First-principles data

When B3 BeSe (under 5 GPa pressure) is calculated with GFN1-xTB (tight binding), the cell volume per atom is 16.2 Å³/atom.

We ran r²SCAN+D3(BJ)-ATM+SOC on AlHfTa (space group #46) and found that its cell volume per atom is 18.3 Å³/atom.

When LiIBr2 (space group P63/mmc) is calculated with PBEsol, the cell volume per atom is 30.3 Å³/atom.

When ordered Ba0.5Sr0.25Ca0.25 (space group #35) is calculated with PBEsol, the cell volume per atom is 51.6 Å³/atom.

We ran PET-MAD-S 1.6 (machine-learned potential) on Cd2Mg4S3Se3 (space group #156) and found that its cell volume per atom is 25.3 Å³/atom.

We ran PBEsol on CrIrTa2 (space group #123) and found that its cell volume per atom is 15.1 Å³/atom.

When S2Sn (space group #166) is calculated with r²SCAN+rVV10, the cell volume per atom is 23.3 Å³/atom.

We ran r²SCAN+rVV10 on O3SnTi (space group #11) (+1.2% equibiaxial strain in (010)) and found that its cell volume per atom is 14.3 Å³/atom.

When Au2Zn (space group #36) is calculated with rVV10, the cell volume per atom is 18.0 Å³/atom.

When BaCoIn3 (space group #221) is calculated with HSE06, the cell volume per atom is 25.3 Å³/atom.

When CGe2Pb2Zr (space group #119) is calculated with GAM, the cell volume per atom is 25.3 Å³/atom.

When Br6HgInRb (space group #149) is calculated with r²SCAN, the cell volume per atom is 37.4 Å³/atom.